First-principles data

- (100) germanium with a 2×1 dimer reconstruction and every dimer atom singly H-terminated, etch step (*Ge)GeCl3 → *GeCl + GeCl2(g) (GeCl2 leaving; once the site has reacted with 2 HCl), A_cell = 1.28 nm²: transition-state theory on RPBE//r2SCAN+rVV10 (remark: r2SCAN+rVV10 missed its lab check on barriers) log₁₀ k at 25 °C (barrier crossing, k in s⁻¹) 3.1, log₁₀ k at 250 °C (barrier crossing, k in s⁻¹) 7.5, log₁₀ k at 600 °C (barrier crossing, k in s⁻¹) 9.9
- a-SiO2 slab with a surface OH concentration of 4.1 per nm², reaction O-H* + O-BH2* → (O)2BH* + H2 (later ligand exchange; following O-H* + BH3 → O-BH2* + H2; the grafted B is bonded to one O and one OH of the surface), A_cell = 1.45 nm²: transition-state theory on HSE06-D3(BJ)//r2SCAN+rVV10 with a CCSD(T) cluster correction (remark: r2SCAN+rVV10 missed its lab check on barriers; one patch of a glass that a learned potential made) log₁₀ k at 100 °C (barrier crossing, k in s⁻¹) -2.2, log₁₀ k at 200 °C (barrier crossing, k in s⁻¹) 1.0, log₁₀ k at 300 °C (barrier crossing, k in s⁻¹) 3.1, log₁₀ k at 400 °C (barrier crossing, k in s⁻¹) 4.5
- β-phase Si3N4 (0001) surface functionalized with fluorine at 6.0 atoms/nm² and NH at 6.0 groups/nm², etch step (*N)SiF3 + HF(g) + H2O(g) → *NH + H2O(g) + SiF4(g) (HF breaking the last Si-N back bond, with H2O as the proton's relay; once the site has reacted with 2 HF), A_cell = 1.50 nm²: transition-state theory on RPBE//r2SCAN+rVV10 (remark: r2SCAN+rVV10 missed its lab check on barriers) base-10 logarithm of the first-order rate constant in s⁻¹ for reaction of the adsorbed reactant at 25 °C -12.2, base-10 logarithm of the first-order rate constant in s⁻¹ for reaction of the adsorbed reactant at 250 °C -2.5